Computed values

Mg(EtCp)2 adsorbed on α-cristobalite SiO2(101) with 4.9 single silanols per nm², coverage 0.61 per nm², intact / ωB97M-V//r2SCAN+rVV10 (remark: the same calculation in r2SCAN+rVV10 missed its lab check) / adsorption energy (negative if bound) -0.99 eV